First-principles data

When Al<sub>2</sub>Er<sub>3</sub>Ni<sub>6</sub> (Im-3m) is calculated with DFT (r2SCAN), the highest phonon energy is 44 meV.